| Compound | Space group | Method | Lowest optical phonon frequency at Γ (imaginary shown as negative) [1/cm] |
|---|---|---|---|
| HgAlSCl | P3m1 | LDA | 26.44 |